First-principles data

hexagonal NbWSe₄ (niobium tungsten selenide) (P6̄m2), neutral Nb-on-W antisite defect, 24-atom cell, μ_i = μ_i(pure element) | rVV10 | defect formation energy: -1.0 eV
triclinic GaAlO₃ (gallium aluminum oxide) (P1), neutral missing O atom (site 2 of 6), 30-atom cell, μ_i = μ_i(pure element) | LDA (remark: doubtful: it includes the strain energy of another functional's geometry) | defect formation energy: 7.0 eV
rhombohedral ordered NaTa₀.₅Nb₀.₅O₃ (R3̄), neutral Na-on-Nb antisite defect, 40-atom cell, μ_i = μ_i(pure element) | LDA (remark: doubtful: it includes the strain energy of another functional's geometry) | defect formation energy: 13.5 eV
CsCl-type MgRh, neutral B interstitial, in the magnesium-rich limit, using a cell of 32 atoms | PET-MAD-S 1.6 (machine-learned potential) | defect formation energy: 0.2 eV
Al2PSb (R3m), neutral Al vacancy (next to 3 P and 1 Sb), 28-atom cell, from the pure elements | PBEsol | defect formation energy: 3.0 eV
hexagonal TaSnS₂ (tantalum tin sulfide) (P6₃/mmc), neutral missing Ta atom, 32-atom cell, μ_i = μ_i(pure element) | PBEsol | defect formation energy: 5.0 eV
trigonal Si₂CGe (P3m1), neutral Si-on-Ge antisite defect (site 1 of 3), 36-atom cell, μ_i = μ_i(pure element) | PBE | defect formation energy: -0.3 eV
rhombohedral Sc₂YInO₆ (scandium yttrium indium oxide) (R3), neutral In interstitial, 40-atom cell, μ_i = μ_i(pure element) | LDA (remark: doubtful: it includes the strain energy of another functional's geometry) | defect formation energy: 5.4 eV
rhombohedral SnBiSbTe₄ (R3m), neutral Bi-on-Sn antisite defect, 28-atom cell, μ_i = μ_i(pure element) | optB88-vdW (remark: doubtful: it includes the strain energy of another functional's geometry) | defect formation energy: 0.7 eV
monoclinic GeSi₂N₄ (Cc), neutral missing N atom (site 2 of 4), 28-atom cell, μ_i = μ_i(pure element) | r2SCAN (remark: doubtful: it includes the strain energy of another functional's geometry) | defect formation energy: 3.6 eV
trigonal Be₂YNbSi₂ (beryllium yttrium niobium silicide) (P3̄m1), neutral B interstitial, +2% biaxial epitaxial strain on (0001) (ordered-phase indexing), 24-atom simulation cell, elemental phases as reference | r2SCAN (remark: doubtful: it includes the strain energy of another functional's geometry) | defect formation energy: 1.6 eV
orthorhombic HfTaNbC₃ (hafnium tantalum niobium carbide) (Imm2), neutral missing C atom (site 2 of 3), 30-atom cell, μ_i = μ_i(pure element) | PET-MAD-S 1.6 (machine-learned potential) | defect formation energy: 1.1 eV